## HgCd₃S₄ (mercury cadmium sulfide) in Pmn2₁
r2SCAN + spin-orbit coupling results
intrinsic Seebeck coefficient along the a axis at 600 K: -733 μV/K
intrinsic Seebeck coefficient along the b axis at 600 K: -730 μV/K
S_c (undoped, 600 K): -783 μV/K

## defect chalcopyrite HgAl₂Te₄
r2SCAN+rVV10 results
V_zz at the Hg nucleus: 2.18 ×10²¹ V/m²
asymmetry parameter of the electric field gradient at Hg: 0.00
size of the Hg NMR quadrupolar coupling C_Q: 20.4 MHz
highest pure quadrupole resonance frequency of mercury: 10.2 MHz

## FeNbO₄ (ferric niobate) in C2/m
r2SCAN + spin-orbit coupling results
Fe orbital magnetic moment (spin quantization axis along [−0.31 0.16 1]): 0.015 Bohr magnetons
Fe orbital magnetic moment (spin quantization axis along [0.72 0.38 1]): 0.014 Bohr magnetons

## RbVO₃ (rubidium metavanadate) in Pbcm, T/K = 300
r2SCAN meta-GGA results
frequency below which phonons contribute 50% of κ_L in 100 nm grains: 211 cm^-1

## AuZn8 in I4/mmm
r2SCAN meta-GGA results
V_zz at the Au nucleus: 1.73 ×10²¹ V/m²
asymmetry parameter of the electric field gradient at Au: 0.00
size of the Au NMR quadrupolar coupling C_Q: 22.8 MHz
highest pure quadrupole resonance frequency of gold: 11.4 MHz

## hexagonal BaAl2O4 in P63, O vacancy, site 6c at 0.18 0.68 0.74, in the growth that favours it most
r2SCAN with HSE06 band edges results
remark: further charges may be stable
formation energy ΔE_f with the Fermi level at the center of the bandgap: 0.17 eV

## Ca2AuZn2 in C2/m
r2SCAN meta-GGA results
V_zz at the Au nucleus: 11.9 ×10²¹ V/m²
asymmetry parameter of the electric field gradient at Au: 0.88
size of the Au NMR quadrupolar coupling C_Q: 158 MHz
highest pure quadrupole resonance frequency of gold: 88.4 MHz

## CaTi₂O₄ (calcium titanium oxide) in Pnma
r2SCAN meta-GGA results
magnon bandwidth: 246 meV
slowest magnon speed: 6.3 km/s

## Ba₅Bi₂O₁₀ (barium bismuth oxide) in Cc, CB electrons
r2SCAN + spin-orbit coupling results
thermopower S with 1e+18 carriers/cm³ at 300 K: -441 μV/K
thermopower S with 1e+19 carriers/cm³ at 300 K: -248 μV/K
thermopower S with 1e+20 carriers/cm³ at 300 K: -88 μV/K
thermopower S with 1e+21 carriers/cm³ at 300 K: -8 μV/K

## Ba6Te3SeS2 in C2/m, S on Te's site, site 4g at 0 0.34 0, in the growth that favours it most
r2SCAN+rVV10 with HSE06 band edges results
formation energy E_f of the defect with charge 0 for a Fermi level at the top of the valence band: 0.15 eV

## Ag₂NiCoF₇ (silver nickel cobalt fluoride) in Imma
r2SCAN+U results
mean Bader charge on silver atoms: 0.85 e
mean Bader charge on nickel atoms: 1.52 e
mean Bader charge on cobalt atoms: 1.95 e
mean Bader charge on fluorine atoms: -0.74 e

## Cs4Os2OCl10 in Pbca
r2SCAN+rVV10 results
size of the O NMR quadrupolar coupling C_Q: 0.144 MHz
highest pure quadrupole resonance frequency of oxygen: 0.038 MHz

## AgIr2S4 in Fd-3m, 193Ir Mössbauer spectrum
r2SCAN meta-GGA results
Mössbauer quadrupole splitting of iridium: -1.86 mm/s
V_zz at the Ir nucleus: -12.0 ×10²¹ V/m²
asymmetry parameter of the electric field gradient at Ir: 0.00

## intermetallic FeNi₄Pt₄ in I4/mmm
r2SCAN meta-GGA results
V_zz at the Pt nucleus: -2.62 ×10²¹ V/m²
asymmetry parameter of the electric field gradient at Pt: 0.46

## trigonal Si₃N₄(101̄0) covered by cubic PbTe(110)
r2SCAN+rVV10 with HSE06 band edges results
remark: this method missed its lab check
conduction band step from Si₃N₄ to PbTe: -4.10 eV

## intermetallic SrLaZn in I4mm
r2SCAN meta-GGA results
ρλ figure of merit along the worst transport axis: 230 ×10⁻¹⁶ Ω m²